Computed values

* Mg4Sn3 intermetallic (Immm), at 2 GPa: DFT-r2SCAN mass density 4.797 g/cm³, average distance from each atom to its closest neighbor 3.090 Å, ΔV/V -3.701 %